{"formula": "Pb4SSeTe2", "sg": "R-3m", "xc": "PBEsol", "volume [Å³ per atom]": 30.1}
{"formula": "Mn2FePb3", "sg": "Cmmm, No. 65", "xc": "r2SCAN", "density of states within about 0.4 eV of the Fermi level [states/eV per atom]": 0.538, "spin polarisation near the Fermi level [%]": -11.65, "largest spin moment on one atom [μB]": 3.393}
{"formula": "ordered Mo0.5W0.5Fe3", "sg": "C2/m, No. 12", "case": "SL with (m, n) = (2, 2)", "xc": "TM", "density of states within about 0.4 eV of the Fermi level [states/eV per atom]": 0.823, "spin polarisation near the Fermi level [%]": 20.55, "largest spin moment on one atom [μB]": 2.564}
{"formula": "ZnSiAsP", "sg": "P-4, No. 81", "case": "SL with (m, n) = (2, 2)", "xc": "r2SCAN", "mean electron effective mass [electron masses]": 0.41}
{"formula": "Sr3CaCuAgSb2", "sg": "Pmm2, No. 25", "case": "SL with (m, n) = (1, 1)", "xc": "HSE06", "calculated band gap [eV]": 0.17}
{"formula": "YBiO4", "sg": "C2/c, No. 15", "xc": "PBEsol", "hole mass (harmonic mean over directions) [m_e]": 2.779, "shear modulus (Hill average) [GPa]": 59.06, "Young's modulus (Hill average) [GPa]": 154.8, "highest zone-centre vibration of the computed cell [cm⁻¹]": 615.3, "Poisson's ratio (Hill average)": 0.310, "longitudinal speed of sound in a polycrystal [km/s]": 5.292}
{"formula": "Pb2CdSnSe4", "sg": "P2/m, No. 10", "xc": "MS2", "remark": "doubtful: it includes the strain energy of another functional's geometry", "formation energy [eV per atom]": -0.48}
{"formula": "cubic perovskite BaNbO3", "sg": "Pm-3m", "xc": "rSCAN", "density of states within about 0.4 eV of the Fermi level [states/eV per atom]": 0.253}
{"formula": "WRh2", "sg": "Cmcm, No. 63", "xc": "r2SCAN", "lattice constant a [Å]": 2.759, "lattice constant b [Å]": 14.21, "lattice constant c [Å]": 4.384, "density [g/cm³]": 15.06, "mean distance to the nearest neighbour [Å]": 2.698, "mean distance from Rh to its 12 nearest neighbours [Å]": 2.727}
{"formula": "BaSrCuO3", "sg": "Pmmn, No. 59", "case": "SL with (m, n) = (2, 2)", "xc": "r2SCAN+rVV10", "remark": "doubtful", "largest spin moment on one atom [μB]": 0.154}
{"formula": "PtAuAg2", "sg": "R-3m, No. 166", "case": "SL with (m, n) = (2, 2)", "xc": "MACE-MPA-0 (machine-learned potential)", "formation energy [eV per atom]": -0.03}
{"formula": "Co2HfSiGe", "sg": "I4mm, No. 107", "case": "SL with (m, n) = (1, 1)", "xc": "RPA@r2SCAN", "formation energy [eV per atom]": -0.48}
{"formula": "ordered Ba0.25Sr0.5Ca0.25Ir", "sg": "Pm, No. 6", "case": "SL with (m, n) = (1, 1)", "xc": "r2SCAN", "mean distance from Ba to its 13 nearest neighbours [Å]": 3.617, "mean distance from Ca to its 13 nearest neighbours [Å]": 3.532}
{"formula": "TmPtSb", "sg": "F-43m", "xc": "r2SCAN", "density of states within about 0.4 eV of the Fermi level [states/eV per atom]": 1.654, "spin polarisation near the Fermi level [%]": -84.49, "largest spin moment on one atom [μB]": 1.667}
{"formula": "Cu3AsSe4", "sg": "P-43m, No. 215", "expt.": "Cu3AsSe4 (I-42m): band gap 0.88 eV (298 K)", "xc": "HSE06", "calculated band gap [eV]": 0.00}
{"formula": "ordered Zr1.5Ti1.5Sn", "sg": "P-6m2, No. 187", "case": "SL with (m, n) = (1, 1)", "xc": "PBEsol", "volume [Å³ per atom]": 19.5}